| formula | space group | case | theory | ⟨ε_⊥⟩ [%] |
|---|---|---|---|---|
| SnGe | P3m1 | ε_[0001] = -3.6%, uniaxial | DFT (PBEsol) | 0.899 |